Simulation summary

With RPBE-D3(0) on r2SCAN+rVV10 geometries, we obtain for one H2 molecule on free-standing graphene with a single C vacancy (bound by physisorption) (remark: the molecule can also react with the sheet) a total m_spin of 1.96 Bohr magnetons.
Calculations on H_i near the SiO2/4H-SiC(1-100) interface (amorphous SiO2 layer, 2.3 Å away from interface 1, bonded to 1 oxygen atom(s) when the charge is +1 and 1 when it is -1) with HSE06 (remark: one site in one model; the H stays a proton, with its electrons on the stack's own atoms) yield a total spin moment in charge state -1 of 0.00 Bohr magnetons, a H–O bond length, the shortest bond of the H atom, in charge state -1 of 0.963 Å and an IAO-based partial atomic charge on H at total charge -1 of 0.39 e.
With HSE06, we obtain for V_O near the a-Al2O3/a-InGa3Zn2O8 interface (4-coordinated site (all Al) in amorphous Al2O3, 5.2 Å away from interface 1) (remark: one site in one model) a total spin moment in charge state 0 of 0.00 Bohr magnetons and a d_min(Al–Al) across the vacancy, q = 0 of 2.68 Å.
Calculations on V_O near the a-HfO2/a-InGa3Zn2O8 interface (a-InGa3Zn2O8 side, 2.5 Å from interface 1, local coordination 2 Ga + 1 In) with HSE06 (remark: one site in one model) yield a total spin moment in charge state +1 of 1 Bohr magnetons, a smallest Ga-In spacing across the vacancy for defect charge +1 of 3.25 Å and a Hirshfeld spin moment of the In atom carrying the most spin, charge state +1 of 0.44 Bohr magnetons.